Calculated properties

compound  symmetry  system  theory  remark  result
Si(110) surface covered with adsorbed hydrogen  -  reaction SiHSiH3(g) + H* → SiH2(SiH3)* (insertion in a surface bond) at a surface Si atom, 1.25 nm² cell  r2SCAN+rVV10  a structure isn't fully relaxed  ΔE_ZPE of the product state, referenced to the separated reactants 0.12 eV
r-TiO2 (rutile phase)  -  (101) film strained 25% of the way to the lattice of IrO2, space group P21/c, the ideal rutile cell's axes  DFT (PBEsol)  not checked against measurements; its symmetry isn't settled  unit-cell dimension a 4.603 angstrom; unit-cell dimension b 4.563 angstrom; lattice constant c 2.941 angstrom; cell volume divided by the number of formula units 30.89 Å3; largest deviation of α, β or γ from 90° 0.1 degrees
NiCl2(10-14)  -  top Ni atom (originally bonded to 5 Cl) carrying 2 tfac (the surface has 2 Cl fewer; tfac = trifluoroacetylacetonate), 1.44 nm² cell  r2SCAN+rVV10  -  Bader charge q of the nickel atom 1.25 e; summed ligand Bader charge -1.33 e; displacement of the Ni atom toward the vacuum 0.44 angstrom; minimum Ni-surface bond length 2.39 angstrom; residual coordination number of the Ni atom to the surface 3
fcc Cu Σ5 (310)[001] symmetric tilt grain boundary with Mn segregant  -  substituting for Cu, 1.24 solute atoms per nm²  LDA + Landauer transport  the same calculation in r2SCAN missed its lab check on pure metals' clean boundaries; the functionals differ widely on the added resistance; what a magnetic solute adds depends strongly on the functional; may not be converged  specific resistance of the spin-up channel 0.302 fΩ m²; spin-down areal resistance 0.439 fΩ m²
isolated neutral F–Bi atom pair  -  lowest electronic state found, relative to the separate atoms  scalar-relativistic r2SCAN  not checked against measurements; lacks spin-orbit coupling, which matters here  E_int at R = 1.5 Å 3.363 eV; E_int at R = 1.6 Å -0.112 eV; E_int at R = 1.8 Å -3.272 eV
Al3Sc  Pm-3m  titanium on the scandium sublattice at an SISF on (111), with a shift of 1/3[-1-12]  PBEsol on r2SCAN geometries  not checked against measurements; the reference site may not be converged  segregation energy at the site closest to the fault plane (negative = bound) 0.037 eV; minimum segregation energy among sites near the fault, negative if attractive -0.011 eV
InGaZnO4 in a low-density amorphous state at 5.53 g/cm³  -  Ga atom (bonded to 4 O; 3.71 Å from the defect) at an O vacancy holding one H (charge +1; as H on metal; the missing O was bonded to 1 Ga and 2 Zn; nearest metals Ga at 1.7 Å, Zn at 1.8 Å, Zn at 2.4 Å, Zn at 3.3 Å and Zn at 3.4 Å)  LAK on r2SCAN geometries  such values missed their lab check; a learned potential made the glass  C_Q (e²qQ/h) of ⁷¹Ga 24.7 MHz
non-crystalline Al2O3 with 7.2 surface OH groups per square nanometer  -  reaction [C4H12NSi]* + Mo(cht)(CO)3 → [C4H12NSi]Mo(cht)(CO)2* + CO (Mo(cht)(CO)3 = tricarbonyl(cycloheptatriene)molybdenum) at a full inhibitor layer of bis(dimethylamino)dimethylsilane (bound by SiMe2(NMe2)2 + H* → SiC4H12N* + C2H7N; 1.8 per nm²), 1.11 nm² cell  HSE06-D3(BJ)//r2SCAN+rVV10  not checked against measurements; a spectator ligand has slipped on or left its metal; an unconfirmed saddle; one patch of a glass that a learned potential made; the slab has a lower form  ΔE‡ relative to the separated reactants 1.10 eV; transition-state energy relative to the adsorbed state 1.82 eV
formation of WO2Cl and CH3Cl from WO2Cl2 and CH3 via gas-phase abstraction  -  -  ωB97M-V//ωB97X-D3(BJ)  this method missed its lab check on transition metals' reaction enthalpies; strong spin-orbit coupling is left out  ΔHr(T = 298 K) 82.1 kJ/mol; ΔG_rxn (100 °C, 1 bar) 73.7 kJ/mol; ΔG_rxn (200 °C, 1 bar) 72.1 kJ/mol; ΔG_rxn (300 °C, 1 bar) 70.8 kJ/mol; ΔG_rxn (400 °C, 1 bar) 69.7 kJ/mol
methyl-functionalized amorphous SiO2 (model of SiOCH) with 2.8 Si-CH3/nm² and 1.4 OH/nm²  -  reaction O-H* + PCl3 → O-PCl2* + HCl, 1.45 nm² cell, gas at 10 Pa  transition-state theory on ωB97M-V//r2SCAN+rVV10  r2SCAN+rVV10 missed its lab check on sticking probabilities; one patch of a glass that a learned potential made; the slab may have a lower form  Arrhenius Ea of the reaction from the adsorbed state at 250 °C 1.57 eV; log10 of the forward rate constant from the adsorbed state (s⁻¹) at 250 °C -3.5; log10 of the rate constant of the reverse reaction in s⁻¹ at 250 °C -5.4; decadic logarithm of the reaction probability per incident molecule at 250 °C -15.1
loss of a C atom from CCC* to the Si-terminated Mo3Si(110) surface, leaving C2* + C*  -  -  RPBE//rev-vdW-DF2  -  activation energy from the adsorbed reactant 1.08 eV
otherwise clean Ge(001)-2×1 in which one P atom replaces the first atom's dimer partner  -  reaction H* + H* → H2(g) (recombinative desorption) at neighbouring atoms of two dimers in one row (Ge-H and Ge-H), 2.56 nm² cell  transition-state theory on r2SCAN+rVV10  this method missed its lab check on barriers  base-10 logarithm of the barrier-crossing rate constant in s⁻¹ at 300 °C -0.4; base-10 logarithm of the barrier-crossing rate constant in s⁻¹ at 400 °C 1.7; base-10 logarithm of the barrier-crossing rate constant in s⁻¹ at 500 °C 3.2